Simulation summary

With r²SCAN, we obtain for brittle cleavage along a (111) sheet of W solutes occupying Al lattice sites in Al (Fm-3m) (3.63 W per nm² or 1 per 4 primitive cells of the plane, neutral cell, cut between atomic planes 2.30 Å apart) (remark: not checked against measurements) a rigid ΔW_sep per W atom (doped minus pure crystal) of 0.76 eV, a theoretical cohesive strength for rigid-block separation of 16.9 GPa and a change in peak cohesive stress (σ_max − σ_max,pure)/σ_max,pure of 24.4 %.